DFT results

LAK on r2SCAN geometries predicts that a Ga atom (bonded to 4 O; 3.50 Å from the defect) at interstitial H (charge -1; as a hydroxyl; nearest metals Zn at 2.3 Å, Zn at 2.5 Å, Ga at 2.6 Å, Zn at 2.6 Å and Ga at 2.7 Å) in am-InGaZnO$_{4}$ (remark: such values missed their lab check; a learned potential made the glass; metals trap two of the electrons, and in HSE06 such forms are almost never as stable as charge +1) has a C_Q (e²qQ/h) of ⁷¹Ga of -19.0 MHz. HSE06 on r2SCAN geometries predicts that a Ga atom (bonded to 5 O; 3.50 Å from the defect) at an O vacancy (charge 0; the missing O was bonded to 2 In and 2 Ga; nearest metals In at 1.9 Å, Ga at 2.2 Å, In at 2.3 Å, Ga at 2.4 Å and In at 2.9 Å) in In-Ga-Zn oxide (amorphous, 3:2:1 metal atomic ratio) (remark: such values missed their lab check; a learned potential made the glass) has a C_Q (e²qQ/h) of ⁷¹Ga of 17.1 MHz. HSE06 on r2SCAN geometries predicts that a Ga atom (with a share of the trapped electrons; neighbours O at 1.88, 1.90 and 2.03 Å; nearest metal Zn at 2.47 Å; 1.57 Å from the defect) at an O vacancy holding one H (charge -1; as H on metal; the missing O was bonded to 1 Ga and 3 Zn; nearest metals Ga at 1.6 Å, Zn at 1.6 Å, Ga at 2.0 Å, Ga at 3.2 Å and Ga at 3.3 Å) in In-Ga-Zn oxide (amorphous, 1:3:2 metal atomic ratio) (remark: such values missed their lab check; a learned potential made the glass; it may ionize in a larger cell; metals trap two of the electrons, and in HSE06 such forms are almost never as stable as charge +1; the sign means little, as η is near 1) has a C_Q (e²qQ/h) of ⁷¹Ga of -22.9 MHz and a η (EFG) of 0.87. HSE06 on r2SCAN geometries gives a Ga atom (bonded to 4 O; 2.71 Å from the defect) at interstitial H (charge -1; as H on metal; nearest metals In at 1.8 Å, Ga at 2.2 Å, Ga at 2.7 Å, Zn at 3.1 Å and In at 3.1 Å) in amorphous In-Ga-Zn oxide (In:Ga:Zn = 1:2:1) (remark: such values missed their lab check; a learned potential made the glass; usually not the lowest form at this charge) a C_Q (e²qQ/h) of ⁷¹Ga of -23.7 MHz. DFT (r2SCAN) gives a Ga atom (bonded to 4 O; to 5 O without the defect; 2.57 Å from the defect) at an O vacancy holding two H (charge +2; as one H on metal and a hydroxyl; the missing O was bonded to 1 In and 2 Ga; nearest metals In at 2.0 Å, Ga at 2.2 Å, Ga at 2.2 Å, Ga at 3.2 Å and In at 3.3 Å) in a-InGaO (In:Ga = 1:1) (remark: such values missed their lab check; a learned potential made the glass; the structure isn't a minimum in HSE06) a C_Q (e²qQ/h) of ⁷¹Ga of 27.9 MHz and a η (EFG) of 0.34. DFT (r2SCAN) predicts that a Ga atom (bonded to 4 O; 3.28 Å from the defect) at an O vacancy holding two H (charge +2; as one H on metal and a hydroxyl; the missing O was bonded to 3 In and 1 Ga; nearest metals In at 2.1 Å, Ga at 2.1 Å, In at 2.4 Å, In at 2.6 Å and In at 3.3 Å) in a-InGaO (In:Ga = 2:1) (remark: such values missed their lab check; a learned potential made the glass) has a C_Q (e²qQ/h) of ⁷¹Ga of 16.8 MHz and a η (EFG) of 0.43. LAK on r2SCAN geometries predicts that a Ga atom (bonded to 5 O; 3.97 Å from the defect) at an O vacancy (charge +2; the missing O was bonded to 1 In and 2 Ga; nearest metals Ga at 2.0 Å, Ga at 2.1 Å, In at 2.2 Å, Ga at 3.2 Å and In at 3.2 Å) in a-InGaO (In:Ga = 3:1) (remark: such values missed their lab check; a learned potential made the glass) has a C_Q (e²qQ/h) of ⁷¹Ga of -8.0 MHz. LAK on r2SCAN geometries predicts that a Ga atom (bonded to 5 O; 3.92 Å from the defect) at an O vacancy holding one H (charge -1; as H on metal; the missing O was bonded to 2 Ga and 1 Zn; nearest metals Ga at 1.2 Å, Ga at 1.8 Å, Zn at 2.5 Å, Ga at 3.3 Å and Ga at 3.3 Å) in a-GaZnO (Ga:Zn = 5:1) (remark: such values missed their lab check; a learned potential made the glass; metals trap two of the electrons, and in HSE06 such forms are almost never as stable as charge +1; the sign means little, as η is near 1) has a C_Q (e²qQ/h) of ⁷¹Ga of 9.1 MHz. HSE06 on r2SCAN geometries predicts that a Ga atom (bonded to 5 O at 1.87 to 1.98 Å) in In-Ga-Zn oxide (amorphous, 2:2:1 metal atomic ratio) (pristine structure from quench run 2) (remark: such values missed their lab check; a learned potential made the glass) has a C_Q (e²qQ/h) of ⁷¹Ga of -5.7 MHz. HSE06 on r2SCAN geometries predicts that a Ga atom (bonded to 5 O at 1.89 to 2.00 Å) in a-InGaO (In:Ga = 1:2) (pristine structure from quench run 1) (remark: such values missed their lab check; a learned potential made the glass) has a C_Q (e²qQ/h) of ⁷¹Ga of 20.4 MHz. LAK on r2SCAN geometries gives a Ga atom (bonded to 5 O at 1.86 to 2.08 Å) in amorphous Ga2O3 (defect-free, quenched sample 4) (remark: such values missed their lab check; a learned potential made the glass) a C_Q (e²qQ/h) of ⁷¹Ga of 7.1 MHz. LAK on r2SCAN geometries predicts that a Ga atom (bonded to 4 O; 3.20 Å from the defect) at interstitial H (charge +1; as a hydroxyl; nearest metals In at 2.6 Å, In at 2.6 Å, In at 3.0 Å, In at 3.1 Å and In at 3.2 Å) in In-Ga-Zn oxide (amorphous, 10:1:1 metal atomic ratio) (remark: such values missed their lab check; a learned potential made the glass; includes a lasting rearrangement of the glass; the sign means little, as η is near 1) has a C_Q (e²qQ/h) of ⁷¹Ga of -15.3 MHz.